Computed values

According to r2SCAN+U, Rb2MgCrF6 in Cmmm has an average volume per atom of 14.3 A^3/atom.

At the HSE06 level, Ca2CdWO6 in P21/c shows a calculated band gap of 4.46 eV.

According to r2SCAN, Mn2SeI2 in I-4m2 has a calculated E_g^dir of 2.75 eV.

At the HSE06 level, rock-salt YN in Fm-3m shows a calculated band gap of 1.08 eV. Experimentally, it has a band gap of 1.5 eV.

At the PBE level, CsScCr2S5 in C2/m shows a magnetic moment of 0.33 Bohr magnetons per atom.

At the r2SCAN+U level, SrFe2F6 in Fddd shows a mass density of 3.89 g/cm^3 and an energy relative to competing phases of 55 meV/atom.

At the r2SCAN level, Ba2CoSbO6 in R-3m shows an energy relative to competing phases of -14 meV/atom.

At the PBE level, Sc2MnGa6 in Fm-3m shows a mass density of 5.97 g/cm^3, an energy relative to competing phases of 47 meV/atom, an atomisation energy per atom of 3.49 eV/atom and a DOS at the Fermi level of 0.30 per eV per atom.